- cubic potassium tetrahydridoborate (No. 216): r2SCAN, for one domain at 0 K abs(d33) 0.0 pC/N